## reaction Ir(EtCp)(cod)(g) + 9/2 H2(g) → Ir(s) + 15/2 C2H4(g), cod: 1,5-cyclooctadiene
rev-vdW-DF2 results
remark: this method missed its lab check, putting depositions too far uphill
E_elec(products) − E_elec(reactants): 2.27 eV
free energy of reaction, ΔG_r, at 200 °C and a partial pressure of 1 bar for each gas: -0.09 eV
free energy of reaction, ΔG_r, at 300 °C and a partial pressure of 1 bar for each gas: -0.65 eV
free energy of reaction, ΔG_r, at 400 °C and a partial pressure of 1 bar for each gas: -1.18 eV

## reaction of gaseous Ni(CH2CHCH2)2 with 2 SiH4(g) to give solid NiSi2, 2 CH3CHCH2(g) and 3 H2(g)
r2SCAN+rVV10//rev-vdW-DF2 results
remark: this method missed its lab check, putting depositions too far uphill
E_elec(products) − E_elec(reactants): -3.17 eV
free energy of reaction, ΔG_r, at 200 °C and a partial pressure of 1 bar for each gas: -4.27 eV
free energy of reaction, ΔG_r, at 300 °C and a partial pressure of 1 bar for each gas: -4.52 eV
free energy of reaction, ΔG_r, at 400 °C and a partial pressure of 1 bar for each gas: -4.77 eV

## reaction Ni(CH2CHCH2)2(g) + H2(g) → Ni(s) + 2 CH3CHCH2(g)
optB88-vdW//rev-vdW-DF2 results
remark: this method missed its lab check, putting depositions too far uphill
E_elec(products) − E_elec(reactants): -1.66 eV
free energy of reaction, ΔG_r, at 200 °C and a partial pressure of 1 bar for each gas: -1.73 eV
free energy of reaction, ΔG_r, at 300 °C and a partial pressure of 1 bar for each gas: -1.79 eV
free energy of reaction, ΔG_r, at 400 °C and a partial pressure of 1 bar for each gas: -1.83 eV

## the reaction Mo(PF3)6(g) + 18 chd(g) → Mo(s) + 18 C6H6(g) + 6 PH3(g) + 18 HF(g), chd: 1,3-cyclohexadiene
optB88-vdW//rev-vdW-DF2 results
remark: this method missed its lab check, putting depositions too far uphill
E_elec(products) − E_elec(reactants): 8.35 eV
free energy of reaction, ΔG_r, at 200 °C and a partial pressure of 1 bar for each gas: -9.26 eV
free energy of reaction, ΔG_r, at 300 °C and a partial pressure of 1 bar for each gas: -12.42 eV
free energy of reaction, ΔG_r, at 400 °C and a partial pressure of 1 bar for each gas: -15.61 eV

## reaction Co(EtCp)2(g) + 2/3 Si3H8(g) → CoSi2(s) + 2 cyclo[C(CHCH3)CHCHCHCH](g) + 11/3 H2(g)
optB88-vdW//rev-vdW-DF2 results
remark: this method missed its lab check, putting depositions too far uphill
E_elec(products) − E_elec(reactants): 0.34 eV
free energy of reaction, ΔG_r, at 200 °C and a partial pressure of 1 bar for each gas: -2.37 eV
free energy of reaction, ΔG_r, at 300 °C and a partial pressure of 1 bar for each gas: -2.86 eV
free energy of reaction, ΔG_r, at 400 °C and a partial pressure of 1 bar for each gas: -3.34 eV

## reaction 1/2 Mo(s) + HI(g) → 1/2 MoI2(s) + 1/2 H2(g)
RPBE//rev-vdW-DF2 results
remark: not checked against measurements
E_elec(products) − E_elec(reactants): -0.55 eV
free energy of reaction, ΔG_r, at 200 °C and a partial pressure of 1 bar for each gas: -0.06 eV
free energy of reaction, ΔG_r, at 300 °C and a partial pressure of 1 bar for each gas: 0.03 eV
free energy of reaction, ΔG_r, at 400 °C and a partial pressure of 1 bar for each gas: 0.12 eV

## the reaction MoOCl4(g) + 2 Si2Cl6(g) + 5 H2(g) → MoSi2(s) + SiCl4(g) + SiCl3OH(g) + 9 HCl(g)
optB88-vdW//rev-vdW-DF2 results
remark: this method missed its lab check, putting depositions too far uphill
E_elec(products) − E_elec(reactants): 2.95 eV
free energy of reaction, ΔG_r, at 200 °C and a partial pressure of 1 bar for each gas: 0.87 eV
free energy of reaction, ΔG_r, at 300 °C and a partial pressure of 1 bar for each gas: 0.42 eV
free energy of reaction, ΔG_r, at 400 °C and a partial pressure of 1 bar for each gas: -0.01 eV

## reaction RuOF4(g) + SiH(CH3)3(g) → Ru(s) + SiF4(g) + CO(g) + 2 H2(g) + 2 CH3(g)
RPBE//rev-vdW-DF2 results
remark: this method missed its lab check, putting depositions too far uphill
E_elec(products) − E_elec(reactants): -2.74 eV
free energy of reaction, ΔG_r, at 200 °C and a partial pressure of 1 bar for each gas: -5.76 eV
free energy of reaction, ΔG_r, at 300 °C and a partial pressure of 1 bar for each gas: -6.28 eV
free energy of reaction, ΔG_r, at 400 °C and a partial pressure of 1 bar for each gas: -6.81 eV

## reaction TaBr5(g) + 3/2 Si3H8(g) → TaSi2(s) + 5/2 SiBr2(g) + 6 H2(g)
rev-vdW-DF2 results
remark: this method missed its lab check, putting depositions too far uphill
E_elec(products) − E_elec(reactants): 1.34 eV
free energy of reaction, ΔG_r, at 200 °C and a partial pressure of 1 bar for each gas: -2.31 eV
free energy of reaction, ΔG_r, at 300 °C and a partial pressure of 1 bar for each gas: -2.99 eV
free energy of reaction, ΔG_r, at 400 °C and a partial pressure of 1 bar for each gas: -3.68 eV

## the reaction Rh(CH2CHCH2)3(g) + 9 NH3(g) → Rh(s) + 9 HCN(g) + 33/2 H2(g)
r2SCAN+rVV10//rev-vdW-DF2 results
remark: this method missed its lab check, putting depositions too far uphill
E_elec(products) − E_elec(reactants): 20.78 eV
free energy of reaction, ΔG_r, at 200 °C and a partial pressure of 1 bar for each gas: 7.33 eV
free energy of reaction, ΔG_r, at 300 °C and a partial pressure of 1 bar for each gas: 5.29 eV
free energy of reaction, ΔG_r, at 400 °C and a partial pressure of 1 bar for each gas: 3.22 eV

## reaction Ti(N(CH3)2)3Cp(g) + Al(C2H5)3(g) → TiAl(s) + 7 C2H4(g) + 3 HCN(g) + 7/2 H2(g)
optB88-vdW//rev-vdW-DF2 results
remark: this method missed its lab check, putting depositions too far uphill
E_elec(products) − E_elec(reactants): 11.42 eV
free energy of reaction, ΔG_r, at 200 °C and a partial pressure of 1 bar for each gas: 2.14 eV
free energy of reaction, ΔG_r, at 300 °C and a partial pressure of 1 bar for each gas: 0.48 eV
free energy of reaction, ΔG_r, at 400 °C and a partial pressure of 1 bar for each gas: -1.16 eV

## reaction 1/2 IrSi(s) + Ir(C2H4)2Cp(g) → 1/2 Ir3Si(s) + 23/4 C(s) + 13/4 CH4(g)
optB88-vdW//rev-vdW-DF2 results
remark: this method missed its lab check, putting depositions too far uphill
E_elec(products) − E_elec(reactants): -5.24 eV
free energy of reaction, ΔG_r, at 200 °C and a partial pressure of 1 bar for each gas: -6.54 eV
free energy of reaction, ΔG_r, at 300 °C and a partial pressure of 1 bar for each gas: -6.79 eV
free energy of reaction, ΔG_r, at 400 °C and a partial pressure of 1 bar for each gas: -7.02 eV

## reaction 4 TiAl(s) + AlCl3(g) → 5/2 TiAl2(s) + 3/2 TiCl2(s)
rev-vdW-DF2 results
remark: this method missed its lab check, putting depositions too far uphill
E_elec(products) − E_elec(reactants): -2.17 eV
free energy of reaction, ΔG_r, at 200 °C and a partial pressure of 1 bar for each gas: -0.99 eV
free energy of reaction, ΔG_r, at 300 °C and a partial pressure of 1 bar for each gas: -0.77 eV
free energy of reaction, ΔG_r, at 400 °C and a partial pressure of 1 bar for each gas: -0.54 eV

## the reaction 2 Al(CH3CH(CH2)CH3)3(g) + IrCp(CO)2(g) → IrAl(s) + AlCp(g) + 6 CH3C(CH2)CH3(g) + 2 CO(g) + 3 H2(g)
rev-vdW-DF2 results
remark: this method missed its lab check, putting depositions too far uphill
E_elec(products) − E_elec(reactants): 4.19 eV
free energy of reaction, ΔG_r, at 200 °C and a partial pressure of 1 bar for each gas: -3.04 eV
free energy of reaction, ΔG_r, at 300 °C and a partial pressure of 1 bar for each gas: -4.34 eV
free energy of reaction, ΔG_r, at 400 °C and a partial pressure of 1 bar for each gas: -5.64 eV

## reaction 6 Al(N(CH3)2)3(g) + 1/2 [ScCl3]2(g) → Al3Sc(s) + 3 AlCl(g) + 18 CH3NCH2(g) + 9 H2(g)
rev-vdW-DF2 results
remark: this method missed its lab check, putting depositions too far uphill
E_elec(products) − E_elec(reactants): 30.65 eV
free energy of reaction, ΔG_r, at 200 °C and a partial pressure of 1 bar for each gas: 10.49 eV
free energy of reaction, ΔG_r, at 300 °C and a partial pressure of 1 bar for each gas: 6.97 eV
free energy of reaction, ΔG_r, at 400 °C and a partial pressure of 1 bar for each gas: 3.45 eV

## reaction Co(CH2CHCH2)(CO)3(g) + 1/2 H2(g) → Co(s) + 3/2 C2H4(g) + 3 CO(g)
RPBE//rev-vdW-DF2 results
remark: this method missed its lab check, putting depositions too far uphill
E_elec(products) − E_elec(reactants): 2.17 eV
free energy of reaction, ΔG_r, at 200 °C and a partial pressure of 1 bar for each gas: -0.10 eV
free energy of reaction, ΔG_r, at 300 °C and a partial pressure of 1 bar for each gas: -0.55 eV
free energy of reaction, ΔG_r, at 400 °C and a partial pressure of 1 bar for each gas: -0.98 eV

## the reaction 3 IrCp(CO)2(g) + 5/3 Si3H8(g) → Ir3Si5(s) + 3 CpH(g) + 6 CO(g) + 31/6 H2(g)
r2SCAN+rVV10//rev-vdW-DF2 results
remark: this method missed its lab check, putting depositions too far uphill
E_elec(products) − E_elec(reactants): -2.62 eV
free energy of reaction, ΔG_r, at 200 °C and a partial pressure of 1 bar for each gas: -8.32 eV
free energy of reaction, ΔG_r, at 300 °C and a partial pressure of 1 bar for each gas: -9.42 eV
free energy of reaction, ΔG_r, at 400 °C and a partial pressure of 1 bar for each gas: -10.51 eV

## reaction 8 AlH3(N(CH3)3)(g) + TaI5(g) → Al3Ta(s) + 5 AlH2I(g) + 8 N(CH3)3(g) + 7 H2(g)
r2SCAN+rVV10//rev-vdW-DF2 results
remark: this method missed its lab check, putting depositions too far uphill
E_elec(products) − E_elec(reactants): 2.41 eV
free energy of reaction, ΔG_r, at 200 °C and a partial pressure of 1 bar for each gas: -5.34 eV
free energy of reaction, ΔG_r, at 300 °C and a partial pressure of 1 bar for each gas: -6.80 eV
free energy of reaction, ΔG_r, at 400 °C and a partial pressure of 1 bar for each gas: -8.27 eV

## reaction 1/4 TiSi2(s) + Ti(CH3)Cl3(g) → 1/2 SiC(s) + 1/2 TiC(s) + 3/4 TiCl4(g) + 3/2 H2(g)
rev-vdW-DF2 results
remark: this method missed its lab check, putting depositions too far uphill
E_elec(products) − E_elec(reactants): -0.47 eV
free energy of reaction, ΔG_r, at 200 °C and a partial pressure of 1 bar for each gas: -1.20 eV
free energy of reaction, ΔG_r, at 300 °C and a partial pressure of 1 bar for each gas: -1.30 eV
free energy of reaction, ΔG_r, at 400 °C and a partial pressure of 1 bar for each gas: -1.40 eV

## reaction 3 MoI4(g) + 7 SiHCl3(g) + H2(g) → Mo3Si(s) + 6 SiCl2I2(g) + 9 HCl(g)
optB88-vdW//rev-vdW-DF2 results
remark: this method missed its lab check, putting depositions too far uphill
E_elec(products) − E_elec(reactants): 2.39 eV
free energy of reaction, ΔG_r, at 200 °C and a partial pressure of 1 bar for each gas: 0.09 eV
free energy of reaction, ΔG_r, at 300 °C and a partial pressure of 1 bar for each gas: -0.36 eV
free energy of reaction, ΔG_r, at 400 °C and a partial pressure of 1 bar for each gas: -0.81 eV

## reaction of WO2Cl2(g) with 5 SiH4(g) to give WSi2(s), SiCl2(g), 2 SiO(g) and 10 H2(g)
optB88-vdW//rev-vdW-DF2 results
remark: this method missed its lab check, putting depositions too far uphill
E_elec(products) − E_elec(reactants): 2.42 eV
free energy of reaction, ΔG_r, at 200 °C and a partial pressure of 1 bar for each gas: -1.83 eV
free energy of reaction, ΔG_r, at 300 °C and a partial pressure of 1 bar for each gas: -2.64 eV
free energy of reaction, ΔG_r, at 400 °C and a partial pressure of 1 bar for each gas: -3.46 eV

## reaction 3/2 [Al(N(CH3)2)3]2(g) + Ni(CH2CHCH2)2(g) + 5/2 H2(g) → NiAl(s) + 2 Al(CH2CHCH2)(N(CH3)2)2(g) + 5 HN(CH3)2(g)
optB88-vdW//rev-vdW-DF2 results
remark: this method missed its lab check, putting depositions too far uphill
E_elec(products) − E_elec(reactants): 2.66 eV
free energy of reaction, ΔG_r, at 200 °C and a partial pressure of 1 bar for each gas: 0.46 eV
free energy of reaction, ΔG_r, at 300 °C and a partial pressure of 1 bar for each gas: -0.06 eV
free energy of reaction, ΔG_r, at 400 °C and a partial pressure of 1 bar for each gas: -0.58 eV

## reaction 8/3 CoAl(s) + Co(acac)2(g) → 4/3 Al2O3(s) + 11/3 Co(s) + 13/2 C(s) + 7/2 CH4(g), acac: acetylacetonate
rev-vdW-DF2 results
remark: this method missed its lab check, putting depositions too far uphill
E_elec(products) − E_elec(reactants): -13.44 eV
free energy of reaction, ΔG_r, at 200 °C and a partial pressure of 1 bar for each gas: -14.57 eV
free energy of reaction, ΔG_r, at 300 °C and a partial pressure of 1 bar for each gas: -14.75 eV
free energy of reaction, ΔG_r, at 400 °C and a partial pressure of 1 bar for each gas: -14.92 eV

## reaction 2 [Al(N(CH3)2)3]2(g) + TiCl4(g) → TiAl2(s) + 2 Al(N(CH3)2)Cl2(g) + 10 CH3NCH2(g) + 5 H2(g)
RPBE//rev-vdW-DF2 results
remark: this method missed its lab check, putting depositions too far uphill
E_elec(products) − E_elec(reactants): 12.50 eV
free energy of reaction, ΔG_r, at 200 °C and a partial pressure of 1 bar for each gas: 0.00 eV
free energy of reaction, ΔG_r, at 300 °C and a partial pressure of 1 bar for each gas: -2.21 eV
free energy of reaction, ΔG_r, at 400 °C and a partial pressure of 1 bar for each gas: -4.43 eV

## reaction N2H4(g) → 2 H2(g) + N2(g)
r2SCAN+rVV10//rev-vdW-DF2 results
remark: not checked against measurements
E_elec(products) − E_elec(reactants): -0.06 eV
free energy of reaction, ΔG_r, at 200 °C and a partial pressure of 1 bar for each gas: -1.73 eV
free energy of reaction, ΔG_r, at 300 °C and a partial pressure of 1 bar for each gas: -1.98 eV
free energy of reaction, ΔG_r, at 400 °C and a partial pressure of 1 bar for each gas: -2.23 eV

## reaction RuCl2(CO)3(g) + 4 Al(CH3)3(g) → RuAl2(s) + 2 Al(CH3)2Cl(g) + 3 CO(g) + 8 CH3(g), per RuCl2(CO)3 consumed
RPBE//rev-vdW-DF2 results
remark: this method missed its lab check, putting depositions too far uphill
E_elec(products) − E_elec(reactants): 11.05 eV
free energy of reaction, ΔG_r, at 200 °C and a partial pressure of 1 bar for each gas: 5.15 eV
free energy of reaction, ΔG_r, at 300 °C and a partial pressure of 1 bar for each gas: 4.09 eV
free energy of reaction, ΔG_r, at 400 °C and a partial pressure of 1 bar for each gas: 3.05 eV

## reaction 2 IrSi(s) + SiH2I2(g) → 1/2 Ir4Si5(s) + 1/2 SiI4(g) + H2(g)
optB88-vdW//rev-vdW-DF2 results
remark: not checked against measurements
E_elec(products) − E_elec(reactants): -0.31 eV
free energy of reaction, ΔG_r, at 200 °C and a partial pressure of 1 bar for each gas: -0.43 eV
free energy of reaction, ΔG_r, at 300 °C and a partial pressure of 1 bar for each gas: -0.45 eV
free energy of reaction, ΔG_r, at 400 °C and a partial pressure of 1 bar for each gas: -0.48 eV

## reaction 2 RhAl(s) + RhF6(g) → 2 AlF3(s) + 3 Rh(s)
RPBE//rev-vdW-DF2 results
remark: this method missed its lab check, putting depositions too far uphill
E_elec(products) − E_elec(reactants): -13.90 eV
free energy of reaction, ΔG_r, at 200 °C and a partial pressure of 1 bar for each gas: -12.70 eV
free energy of reaction, ΔG_r, at 300 °C and a partial pressure of 1 bar for each gas: -12.48 eV
free energy of reaction, ΔG_r, at 400 °C and a partial pressure of 1 bar for each gas: -12.25 eV

## reaction 3 RhCl(PF3)2(g) + 11/6 Si3H8(g) → Rh3Si4(s) + 6 PF3(g) + 3/2 SiCl2(g) + 22/3 H2(g)
RPBE//rev-vdW-DF2 results
remark: this method missed its lab check, putting depositions too far uphill
E_elec(products) − E_elec(reactants): -5.06 eV
free energy of reaction, ΔG_r, at 200 °C and a partial pressure of 1 bar for each gas: -11.36 eV
free energy of reaction, ΔG_r, at 300 °C and a partial pressure of 1 bar for each gas: -12.52 eV
free energy of reaction, ΔG_r, at 400 °C and a partial pressure of 1 bar for each gas: -13.67 eV

## reaction Ta(CH3)3Cl2(g) + 5 AlI3(g) → Ta(s) + 3 Al(CH3)I2(g) + 2 AlClI2(g) + 5/2 I2(g)
r2SCAN+rVV10//rev-vdW-DF2 results
remark: this method missed its lab check, putting depositions too far uphill
E_elec(products) − E_elec(reactants): 3.83 eV
free energy of reaction, ΔG_r, at 200 °C and a partial pressure of 1 bar for each gas: 2.68 eV
free energy of reaction, ΔG_r, at 300 °C and a partial pressure of 1 bar for each gas: 2.45 eV
free energy of reaction, ΔG_r, at 400 °C and a partial pressure of 1 bar for each gas: 2.22 eV

## reaction 3/4 WSi2(s) + WF6(g) → 7/4 W(s) + 3/2 SiF4(g)
r2SCAN+rVV10//rev-vdW-DF2 results
remark: this method missed its lab check, putting depositions too far uphill
E_elec(products) − E_elec(reactants): -4.36 eV
free energy of reaction, ΔG_r, at 200 °C and a partial pressure of 1 bar for each gas: -4.69 eV
free energy of reaction, ΔG_r, at 300 °C and a partial pressure of 1 bar for each gas: -4.76 eV
free energy of reaction, ΔG_r, at 400 °C and a partial pressure of 1 bar for each gas: -4.83 eV

## reaction 2 Ni(Me-amd)2(g) + SiH3CH3(g) → Ni2Si(s) + 2 HMe-amd(g) + 2 CH3NCCH2(g) + 2 CH2NH(g) + 3/2 H2(g) + CH3(g), HMe-amd: N,N'-dimethylacetamidine, Me-amd: N,N'-dimethylacetamidinate
rev-vdW-DF2 results
remark: this method missed its lab check, putting depositions too far uphill
E_elec(products) − E_elec(reactants): 3.63 eV
free energy of reaction, ΔG_r, at 200 °C and a partial pressure of 1 bar for each gas: -0.84 eV
free energy of reaction, ΔG_r, at 300 °C and a partial pressure of 1 bar for each gas: -1.67 eV
free energy of reaction, ΔG_r, at 400 °C and a partial pressure of 1 bar for each gas: -2.50 eV